Computed values

| Formula | Symmetry | System | Method | Average strain perpendicular to the loading direction [%] |
|---|---|---|---|---|
| TaPt₂S₂Se₄ | #156 | uniaxial [112̄0] strain of +1% | r2SCAN+D3(BJ) | -0.390 |
| infinite-layer LaNiO₂ | - | uniaxial [001] strain of +2.4% | DFT (r2SCAN) | -0.463 |